Computed values

We ran r2SCAN+rVV10 on trigonal MoSi₃C₄ (P3m1) and found that its DOS near EF (about ±0.2 eV) is 0.160 states/eV per atom. When a (001) surface slab of HgNa (thickness ≈ 8 Å, Pb substituted for the outermost Hg) is calculated with LDA, the DOS near EF (about ±0.2 eV) is 0.405 states/eV per atom. We ran PBE on the (11-20) facet of hexagonal MoNiP₂ (P6₃/mmc) (8.3 Å slab) and found that its DOS near EF (about ±0.2 eV) is 0.565 states/eV per atom. When the (110) facet of cubic Nb₃Ta (Fm-3m) (6.9 Å slab) is calculated with WC, the DOS near EF (about ±0.2 eV) is 1.331 states/eV per atom. When the (110) facet of cubic NbC (F-43m) (3.4 Å slab) is calculated with LDA, the DOS near EF (about ±0.2 eV) is 1.016 states/eV per atom. When the (001) surface of rock-salt ZrC (Fm-3m) (9.3 Å film) is calculated with PBEsol, the DOS near EF (about ±0.2 eV) is 0.185 states/eV per atom. We ran PBEsol on the (100) facet of tetragonal FeMnCaAs₂ (I-4m2) (3.8 Å slab) and found that its DOS near EF (about ±0.2 eV) is 0.768 states/eV per atom, its spin polarization near the Fermi level is -43.64 % and its largest on-site spin moment is 3.007 μB. When the (100) surface of C54 TiGe2 (Fddd) (6.3 Å film) is calculated with PBE, the DOS near EF (about ±0.2 eV) is 0.862 states/eV per atom.